Computed values

crystal; method; remark; result
Ir–CH2CHCH2 bond cleavage in adsorbed Ir(CH2CHCH2), giving Ir* + CH2CHCH2*, on Ir(211); harmonic transition-state theory on RPBE//rev-vdW-DF2; -; "log10(k1/s⁻¹), forward step, T = 200 °C -0.1; log10(k1/s⁻¹), forward step, T = 300 °C 2.1; log10(k1/s⁻¹), forward step, T = 400 °C 3.7; log10 kb (s⁻¹ per site, unit coverages) at 300 °C 1.0"
Cl loss from CH3Cl* to give CH3* and Cl* on the Si-terminated (10-11) facet of hexagonal-phase MoSi2; harmonic transition-state theory on r²SCAN+rVV10//rev-vdW-DF2; the same calculation in rev-vdW-DF2 missed its lab check on barriers; "log10(k1/s⁻¹), forward step, T = 200 °C 0.8; log10(k1/s⁻¹), forward step, T = 300 °C 2.6; log10(k1/s⁻¹), forward step, T = 400 °C 3.9; log10 kb (s⁻¹ per site, unit coverages) at 300 °C -14.7; reactive sticking coefficient at 300 °C (log10) -8.9"
the reaction cyclo[C(CH2CH3)CCHCHCH]* + O* → cyclo[C(CHCH3)CCHCHCH]* + OH* on Ru(10-15); harmonic transition-state theory on optB88-vdW//rev-vdW-DF2; the same calculation in rev-vdW-DF2 missed its lab check on barriers; "base-10 logarithm of the per-site forward rate constant in s⁻¹ at 200 °C and unit coverages 0.3; base-10 logarithm of the per-site forward rate constant in s⁻¹ at 300 °C and unit coverages 2.5; base-10 logarithm of the per-site forward rate constant in s⁻¹ at 400 °C and unit coverages 4.1; log10 kb (s⁻¹ per site, unit coverages) at 300 °C 3.1"
the reaction Al(C2H5)3* + NiCl2* → Al(C2H5)3Cl* + NiCl* on Al/Ni-terminated NiAl(110); harmonic transition-state theory on rev-vdW-DF2; "this method missed its lab check on barriers; the saddle is only one stage's, and another may be higher; DFT didn't follow the whole path"; "base-10 logarithm of the per-site forward rate constant in s⁻¹ at 200 °C and unit coverages 4.7; base-10 logarithm of the per-site forward rate constant in s⁻¹ at 300 °C and unit coverages 6.4; base-10 logarithm of the per-site forward rate constant in s⁻¹ at 400 °C and unit coverages 7.6; log10 kb (s⁻¹ per site, unit coverages) at 300 °C 9.2"